Calculated properties

Within SG4, Hf2NiAl3 [R-3m] is found to have a density of states within about 0.4 eV of the Fermi energy of 0.799 states/eV per atom.
Br_Se in Cu2GaAlSe4 [I-42m, No. 121] (1 in 16) was studied in r²SCAN, where its lattice parameter along the a axis equals 5.610 Å, its lattice parameter c equals 11.28 Å, its average bond length at the dopant site (4 nearest neighbors) equals 2.714 Å and its lattice volume change on a per-atom basis equals 2.264 %.